{"formula": "InMnGaF6(11-20) surface", "sg": "No. 149", "case": "5.4-Å-thick slab", "xc": "HISS", "largest spin moment on one atom [μB]": 4.366}
{"formula": "RuPdZnGa", "sg": "No. 216", "xc": "PET-MAD-S 1.6 (machine-learned potential)", "remark": "without LO-TO splitting", "highest zone-center phonon frequency [cm⁻¹]": 214}
{"formula": "RhNiCu6", "sg": "P4/mmm", "xc": "PBEsol", "density of states within about 0.4 eV of the Fermi level [states/eV per atom]": 0.801}
{"formula": "W", "sg": "No. 223", "case": "substitutional zirconium (Zr_W) (12-fold site), substituted fraction x = 1/32", "xc": "MACE-MPA-0 (machine-learned potential)", "substitution energy [eV]": 1.2}
{"formula": "Pt2Cu3Zn3", "sg": "No. 47", "case": "neutral missing zinc atom (V_Zn) (site 1 of 3), 32-atom simulation cell, with respect to the elemental phases", "xc": "HSE06", "remark": "doubtful: it includes the strain energy of another functional's geometry", "formation energy [eV]": 1.6}
{"formula": "InBP2", "sg": "R3m", "case": "(11-20) surface, 9.1 Å film", "xc": "HISS", "remark": "doubtful: this k-mesh is coarse for a metal", "electron affinity [eV]": 4.1}
{"formula": "YCuSi3", "sg": "No. 10", "xc": "OFR2", "remark": "doubtful: it includes the strain energy of another functional's geometry", "formation energy [eV per atom]": -0.5}
{"formula": "BaPdGa6", "sg": "P4/mmm", "case": "Cu substituting for Pd, 1 in 4", "xc": "r2SCAN", "lattice constant a [Å]": 4.471, "lattice constant c [Å]": 8.033, "mean distance from the doped site to its 8 nearest neighbours [Å]": 2.564, "change in volume per atom [%]": -0.598}
{"formula": "Mo2RhNi(1 1 0) surface", "sg": "No. 47", "case": "11.0-Å-thick slab", "xc": "HISS", "theoretical band gap [eV]": 0.0}
{"formula": "LaRhP(1 1 0) surface", "sg": "No. 109", "case": "4.3-Å-thick slab", "xc": "PBEsol", "theoretical band gap [eV]": 0.0, "experiment": "bulk LaRhP (I41md): band gap = 0 eV (a metal, no gap)"}
{"formula": "Ir4CuAl5", "sg": "P4/mmm", "xc": "rev-vdW-DF2", "density of states within about 0.2 eV of the Fermi level [states/eV per atom]": 0.200}
{"formula": "CoTeS2", "sg": "No. 166", "case": "neutral missing cobalt atom (V_Co), 28-atom simulation cell, with respect to the elemental phases", "xc": "PET-OMat-S (machine-learned potential)", "formation energy [eV]": 1.8}